Simulation summary

## hexagonal MgMn₂C (P6₃/mmc)
r2SCAN meta-GGA results
energy of formation: 0.00 eV per atom

## tetragonal Nb₂VO₃ (P4mm)
r2SCAN meta-GGA results
volume: 11.8 Å³ per atom

## tetragonal YTiN₂ (P4/n)
r2SCAN meta-GGA results
density: 5.49 g/cm³
energy above competing phases: 172 meV/atom
cohesive energy: 6.37 eV/atom
states at Fermi level: 0.28 per eV per atom

## tetragonal NaBiSn₂Te₄ (P4/mmm)
r2SCAN+rVV10 results
net moment: 0.00 μB per atom